Simulation summary

Compound  Space group  Case  Method  Result
TaWS4  Cm  -  MS2  density of states within about 0.2 eV of the Fermi level 0.392 states/eV per atom
HfWO4  P-1  (100) surface, 15.0 Å film  DFT-LDA  work function 3.7 eV